Computed values

r²SCAN run on Ta3B4 in Immm, No. 71 finished: single-crystal elastic constant C11 = 598 GPa, single-crystal elastic constant C12 = 188 GPa, single-crystal elastic constant C13 = 151 GPa, single-crystal elastic constant C22 = 523 GPa, single-crystal elastic constant C23 = 189 GPa, single-crystal elastic constant C33 = 606 GPa